According to DFT (r2SCAN), Ca8In2Ga [C2/m] has a NN Ca–Ga separation of 3.11 Å and a NN Ca–In separation of 3.20 Å.
According to DFT (r2SCAN), Li4Sm3YSe8 [R-3m, #166] has a NN Li–Se separation of 2.86 Å, a NN Y–Se separation of 2.87 Å and a NN Sm–Se separation of 2.91 Å.
According to DFT (r2SCAN), Sr14CaLa [P4/mmm, #123] has a NN Sr–La separation of 4.16 Å, a first-neighbor distance r(Sr–Sr) of 4.19 Å and a NN Sr–Ca separation of 4.21 Å.
At the DFT (r2SCAN) level, YPd2Zn3 [P6/mmm, #191] shows a first-neighbor distance r(Zn–Zn) of 2.61 Å, a NN Pd–Zn separation of 2.63 Å and a NN Y–Pd separation of 3.01 Å.
According to r2SCAN+rVV10, Na2Ge2Se5 [Pna2_1, #33] has a NN Ge–Se separation of 2.28 Å and a NN Na–Se separation of 2.90 Å.
According to r2SCAN+rVV10, C12H12N2S2 [P2_1, #4] has a NN C–H separation of 1.08 Å, a NN C–N separation of 1.28 Å, a first-neighbor distance r(C–C) of 1.37 Å and a NN C–S separation of 1.71 Å.
According to DFT (r2SCAN), BaAu11Zn [C2/m, #12] has a NN Au–Zn separation of 2.57 Å, a first-neighbor distance r(Au–Au) of 2.76 Å and a NN Ba–Au separation of 3.39 Å.
At the DFT (r2SCAN) level, Pd3AuP8 [R-3] shows a first-neighbor distance r(P–P) of 2.18 Å, a NN Pd–P separation of 2.41 Å and a NN Au–P separation of 2.49 Å.